Computed values

Calculations on the Al2 Ga3 P4 Sb1(11-20) surface (space group R3m, rhombohedral) (5.9 Å thick layer) with SCAN+rVV10 (remark: doubtful: it includes the strain energy of another functional's geometry) yield a surface energy σ of 0.94 J/m².